DFT results

HfRuRhIn (F-43m), neutral Ru-on-Hf antisite defect, simulation box of 32 atoms; HSE06 (remark: doubtful: the average over energy may be far from the value at the Fermi level itself, and can even change the other way); DOS near E_F (about ±0.4 eV): 0.157 states/eV per atom
RhPdAu7 (Imm2); MS-PBEl; DOS near E_F (about ±0.4 eV): 0.692 states/eV per atom
HfZr3Bi4 (Pmmn); HSE06; DOS near E_F (about ±0.4 eV): 0.476 states/eV per atom
FeCoNi4S8 (I-4m2), N-on-S substitution (next to 1 Co and 3 Ni), 1-in-16 replacement; HSE06; DOS near E_F (about ±0.4 eV): 0.301 states/eV per atom
V2RhPt (Cmmm); r²SCAN; DOS near E_F (about ±0.4 eV): 0.841 states/eV per atom
Y2RuCoSi2 (P-4m2), neutral Co-on-Y antisite, 24-atom cell; WC; DOS near E_F (about ±0.4 eV): 0.665 states/eV per atom; spin polarization near the Fermi level: -13.52 %; net spin magnetisation per cell: 1.303 Bohr magnetons; maximum local spin moment: 1.499 Bohr magnetons
La5CoSn (P4/mmm); HSE06; DOS near E_F (about ±0.4 eV): 0.899 states/eV per atom
GeSi3C3Sn (P3m1), P-on-Si substitution (site 2 of 6), doped with 16.7% phosphorus; HSE06; DOS near E_F (about ±0.4 eV): 0.101 states/eV per atom
TaW2Mo (F-43m), neutral vacant Mo site, simulation box of 32 atoms; HSE06; DOS near E_F (about ±0.4 eV): 0.471 states/eV per atom
Ba2Au3Sn4Ge (P-4m2), neutral vacant Sn site (site 1 of 3), simulation box of 30 atoms; HSE06; DOS near E_F (about ±0.4 eV): 0.336 states/eV per atom
YZr3N4 (Pm-3m), Sc-on-Zr substitution, 1-in-12 replacement; r²SCAN; DOS near E_F (about ±0.4 eV): 0.274 states/eV per atom
Fe3Co4 (I4/mmm), neutral Co-on-Fe antisite defect (site 1 of 2), simulation box of 35 atoms; GGA-PBEsol; DOS near E_F (about ±0.4 eV): 0.851 states/eV per atom; spin polarization near the Fermi level: -58.85 %; net spin magnetisation per cell: 72.97 Bohr magnetons; maximum local spin moment: 2.722 Bohr magnetons
ordered Ga2Si0.5Ge0.5O (C2); GAM; DOS near E_F (about ±0.4 eV): 0.110 states/eV per atom
PtAu2Zn (P4mm), Ni-on-Zn substitution, 1-in-8 replacement; HSEsol; DOS near E_F (about ±0.4 eV): 0.260 states/eV per atom
Ta2WSe4Te2 (P3m1); r²SCAN (remark: doubtful: the cell's symmetry or starting geometry may have kept it from a lower structure); DOS near E_F (about ±0.4 eV): 0.539 states/eV per atom
La5IrGa2 (Pbam), neutral vacant La site (next to 2 Ir), simulation box of 32 atoms; GGA-PBEsol; DOS near E_F (about ±0.4 eV): 1.046 states/eV per atom
NbVP (P31m), Mo-on-vanadium substitution, 1-in-9 replacement; r²SCAN; DOS near E_F (about ±0.4 eV): 0.525 states/eV per atom
Sc2ZnAl (P4/mmm), Y substituting for Sc, 25% Y; SCAN; DOS near E_F (about ±0.4 eV): 0.564 states/eV per atom
TaNi2Si2 (Fmmm); r²SCAN; DOS near E_F (about ±0.4 eV): 0.484 states/eV per atom
SrAu8Ag3 (Cm); r2SCAN+rVV10; DOS near E_F (about ±0.4 eV): 0.264 states/eV per atom
Y4AlSe2 (P21/m), neutral vacant Al site, simulation box of 28 atoms; HSE06; DOS near E_F (about ±0.4 eV): 0.575 states/eV per atom
Sc5Se4 (I4/m), Te-on-Se substitution, 1-in-12 replacement; HSE06; DOS near E_F (about ±0.4 eV): 0.635 states/eV per atom
LaNi2Al3 (P6/mmm), neutral Al-on-Ni antisite defect, simulation box of 54 atoms; LDA; DOS near E_F (about ±0.4 eV): 0.591 states/eV per atom
Rh2InP (Pmmn); optPBE-vdW; DOS near E_F (about ±0.4 eV): 0.334 states/eV per atom